Calculated properties

HfO2 (space group Pca21), Al on Hf's site next to N on O's site, charge +3, spin 1/2, on the O site with 3 Hf at a mean 2.10 Å, about C1 symmetry, nucleus: Hf with 7 O at 2.08 to 2.28 Å, 3.01 Å from the atom with the most spin by PBEsol on HSE06 geometries (remark: the electron may be partly the host's own) => net spin on the atom (in its Voronoi cell) 0.004 electrons
Ge, S_Ge–C_Ge pair, at the measured lattice, charge +1, spin 1/2, about C3v symmetry, nucleus: Ge with 4 Ge at 2.44 to 2.50 Å, 3.9 Å from the atom with the most spin, mean of 6 alike by PBEsol on HSE06 geometries => net spin on the atom (in its Voronoi cell) 0.009 electrons
corundum (Al2O3), Mg_Al–La_Al pair, charge 0, spin 1/2, about C1 symmetry, nucleus: La with 10 O at 2.14 to 3.01 Å, part of the defect, 4.1 Å from the atom with the most spin by hybrid DFT (HSE06) => net spin on the atom (in its Voronoi cell) 0.033 electrons, net s spin on the atom (in its PAW sphere) 0.003 electrons, net p spin on the atom (in its PAW sphere) 0.022 electrons, net d spin on the atom (in its PAW sphere) 0.010 electrons, net f spin on the atom (in its PAW sphere) 0.003 electrons
HfZrO4 (space group Pc, No. 7), V_O–W_Hf pair, polar orthorhombic phase, Hf and Zr in alternate (001) planes, charge 0, spin 1, on the O site with 2 Hf and 2 Zr at a mean 2.19 Å, about C1 symmetry, nucleus: Zr with 7 O at 2.04 to 2.29 Å, 3.46 Å from the atom with the most spin by r²SCAN on HSE06 geometries => net spin on the atom (in its Voronoi cell) 0.007 electrons
4H-SiC (space group P63mc), P on Si's site next to Ti on Si's site, 4H polytype, charge 0, spin 1/2, on the quasi-cubic site of Si and the quasi-cubic site of Si, about C1 symmetry, nucleus: Si with 4 C at 1.84 to 1.90 Å, 3.19 Å from the atom with the most spin by r²SCAN on HSE06 geometries => net spin on the atom (in its Voronoi cell) 0.013 electrons
wurtzite AlN (space group P63mc), S on N's site next to Zn on Al's site, charge +1, spin 1/2, about Cs symmetry, nucleus: Zn with 3 N at 1.91 to 2.14 Å and 1 S at 2.23 Å, part of the defect, 2.14 Å from the atom with the most spin by r²SCAN on HSE06 geometries => net spin on the atom (in its Voronoi cell) 0.054 electrons
monoclinic ZrO2, Si_Zr–F_O pair, charge 0, spin 1/2, on the O site with 4 Zr at a mean 2.21 Å, about C1 symmetry, nucleus: F with 3 Zr at 2.21 to 2.33 Å and 1 O at 2.48 Å, part of the defect, 2.76 Å from the atom with the most spin by r²SCAN on HSE06 geometries (remark: this charge is never the stable one) => net spin on the atom (in its Voronoi cell) 0.049 electrons
diamond cubic Si (space group Fd-3m), Zn on Si's site next to interstitial Co, charge 0, spin 1/2, about Cs symmetry, nucleus: Si with 3 Si at 2.33 to 2.35 Å, 1 Co at 2.59 Å and 1 Zn at 2.60 Å, 2.59 Å from the atom with the most spin by r²SCAN on HSE06 geometries (remark: the ground state is unsure; may be spin-contaminated) => net spin on the atom (in its Voronoi cell) -0.167 electrons